DFT results

amorphous InGaZnO4 (cooled at 3 K/ps), O atom (bonded to 1 In and 2 Ga; 2.85 Å from the defect) at an O vacancy (charge 0; the missing O was bonded to 2 In, 1 Ga and 1 Zn; nearest metals Zn at 1.5 Å, In at 1.9 Å, Ga at 2.1 Å, In at 3.0 Å and Ga at 3.6 Å) | LAK on r²SCAN geometries (remark: such values missed their lab check; a learned potential made the glass; includes a lasting rearrangement of the glass) | ¹⁷O NMR quadrupolar coupling parameter C_Q: 4.04 MHz